DFT results

According to r2SCAN with HSE06 band edges, rhodium incorporated on the lanthanum sublattice in rhombohedral lanthanum aluminum oxide in R-3c, No. 167 (best-case growth conditions for incorporation, μ_Rh = -0.69 eV and μ_La = -8.14 eV with the elemental standard states as zero) (remark: not checked against measurements) has a defect formation energy at mid-gap of 2.47 eV.
According to hybrid DFT (HSE06), oxygen in an interstitial position in Bi3SbTe6 in R-3m, No. 166 (ordered structure, atoms exchanged with the bulk elements) (remark: a lower state may be missing; not checked against measurements) has a defect formation energy at mid-gap of -0.46 eV, a thermodynamically stable charge state at EF = E_VBM + Eg/2 of 0.00 e, a formation energy at the VBM for charge state 0 of -0.46 eV and a formation energy at the VBM for charge state -2 of 0.58 eV.
According to r2SCAN with HSE06 band edges, rhodium incorporated on the zirconium sublattice in hafnium zirconate in P21, No. 4 (ordered structure, atoms exchanged with the bulk elements) (remark: not checked against measurements) has a defect formation energy at mid-gap of 9.24 eV and a thermodynamically stable charge state at EF = E_VBM + Eg/2 of -1 e.
According to hybrid DFT (HSE06), Ga on In's site in InAl3As4 in P-43m (an ordered alloy, with the pure elements as reservoirs) (remark: not checked against measurements) has a defect formation energy at mid-gap of -0.28 eV, a thermodynamically stable charge state at EF = E_VBM + Eg/2 of 0.00 e and a formation energy at the VBM for charge state 0 of -0.28 eV.